SrCa3Rh [Pm-3m] by r2SCAN -> unscreened plasma energy of free electrons 3.28 eV, lowest plasmon 5.21 eV, plasmonic quality −ε1/ε2 at 633 nm 0.48, sunlight absorbed by an opaque piece 43 %, daylight through a 10 nm film 44 %, mean interband ε2 from 800 to 2500 nm 22